Computed values

With r2SCAN, we obtain for the (01-12) surface of Al6Ge5 (space group R-3c) (ending in Al over Ge, from the bulk band edges) an ionization potential of 4.85 eV.